Computed values

According to GGA-PBEsol, interstitial N at the Σ9 (221)[1-10] symmetric tilt grain boundary in CsCl-type NiAl (one solute atom per 0.74 nm²) (remark: not checked against measurements) has a lowest segregation energy relative to an interstitial site in bulk NiAl (negative = favored) of -1.28 eV.